Calculated properties

Sn-substituted anatase TiO₂ (1 Sn on Ti sites per 8 formula units) ((001) film at +2% biaxial strain, space group P2, the ideal anatase cell's axes a ≤ b, single domain at 0 K and fixed strain) was studied in GGA-PBEsol (remark: the same calculation in r2SCAN+rVV10 missed its lab check; functionals disagree on whether it's polar; the cell is polar, so this may be a frozen ferroelectric's response), where its lowest principal static dielectric constant equals 26.7, its second-largest principal static dielectric constant equals 117 and its largest eigenvalue of the static dielectric tensor equals 129.
An O atom (bonded to 2 In and 2 Zn at 1.94 to 2.23 Å) in amorphous indium gallium zinc oxide with an atomic ratio of In:Ga:Zn = 5:1:6 (defect-free, quenched sample 2) was studied in LAK on r²SCAN geometries (remark: such values missed their lab check; a learned potential made the glass), where its C_Q (e²qQ/h) of ¹⁷O equals 2.69 MHz.
the transfer of a single iodine atom from adsorbed Al(CH₃CH(CH₂)CH₃)I2 to the aluminum-terminated Al₃Ti(110) surface leaving adsorbed Al(CH₃CH(CH₂)CH₃)I was studied in harmonic transition-state theory on optB88-vdW//rev-vdW-DF2 (remark: the same calculation in rev-vdW-DF2 missed its lab check on barriers; an adsorbate has partly split), where its lg(k_fwd/s⁻¹) at 200 °C equals 11.7, its lg(k_fwd/s⁻¹) at 300 °C equals 11.8 and its lg(k_fwd/s⁻¹) at 400 °C equals 11.9.
A P atom occupying a Zn lattice site (PZn) in ZnO (zinc oxide) (charge +3, no free-carrier scattering, 1e20 defects/cm³, averaged over directions) was studied in HSE06 (partly with r²SCAN force constants) + T-matrix and Boltzmann transport (remark: the same calculation in r2SCAN missed its lab check on dopants that give free carriers; the defect's scattering is probably a little low), where its κ_L (300 K, boundary MFP 20 nm) equals 6.90 W/(m·K), its κ_L (300 K, boundary MFP 100 nm) equals 10.5 W/(m·K) and its κ_L (300 K, boundary MFP 1000 nm) equals 15.9 W/(m·K).
Within scalar-relativistic MP2, the He + Zr system (two neutral atoms in free space) (lowest electronic state found, relative to the separate atoms) (remark: not checked against measurements) is found to have a pair interaction energy at an interatomic distance of 0.07 Å of 9537.2 eV, a pair interaction energy at an interatomic distance of 0.1 Å of 5579.8 eV, a pair interaction energy at an interatomic distance of 0.125 Å of 3870.1 eV, a pair interaction energy at an interatomic distance of 0.15 Å of 2805.3 eV, a pair interaction energy at an interatomic distance of 0.2 Å of 1626.4 eV and a pair interaction energy at an interatomic distance of 0.25 Å of 1047.2 eV.
Within ωB97M-V//ωB97X-D3(BJ), Br⁻ formation from gaseous ReBr₂ by electron-induced ion-pair dissociation, leaving ReBr⁺ (remark: not checked against measurements) is found to have a reaction threshold energy from thermochemistry at 0 K of 8.42 eV.
Within r²SCAN+rVV10, a free-standing (010) film of 6 cation layers cut from polar orthorhombic (Pca21) ZrO2 (polar axis c, with 1 × (O added as a peroxide) on each face per 27 Å² cell) (remark: not checked against measurements) is found to have a mean nearest-neighbor cation–anion distance in cation layer 1 from the surface (two-face average) of 2.134 Å, a mean nearest-neighbor cation–anion distance in cation layer 2 from the surface (two-face average) of 2.125 Å and a mean nearest-neighbor cation–anion distance in cation layer 3 from the surface (two-face average) of 2.148 Å.
hydroxylated α-Al₂O₃(0001) (15.3 bridging OH per nm²) with adsorbed Co(CO)₃(NO) (coverage 0.73 per nm², intact) was studied in RPBE-D3//r²SCAN+rVV10 (remark: not checked against measurements), where its ΔE_ads (negative means binding) equals -0.52 eV.
Within PW6B95-D3(BJ)//ωB97X-D3(BJ), the encounter complex for gas-phase conversion of GeCl₄ and Al(C₂H₅)₃ into GeCl₃CH₂CH₃ and Al(C₂H₅)₂Cl by ligand exchange (singlet) (remark: not checked against measurements) is found to have a relative enthalpy ΔH at 298 K (isolated reactants taken as zero) of -27.8 kJ mol⁻¹.
Within PBE0-D3(BJ), gaseous SiBr3Cl is found to have a Si-Cl bond length of 2.03 Å and a Si-Br bond length of 2.19 Å.
CHNH2 adsorbed on Ru(10-11) was studied in optB88-vdW//rev-vdW-DF2 (remark: the same calculation in rev-vdW-DF2 missed its lab check), where its formation energy w.r.t. CH₄(g) + NH₃(g) + H₂(g) equals 0.28 eV.
O atom elimination from InO(OH) upon gas-phase electron capture to leave the In(OH)⁻ anion was studied in ωB97M-V//ωB97X-D3(BJ) (remark: not checked against measurements), where its reaction threshold energy from thermochemistry at 0 K equals 2.20 eV.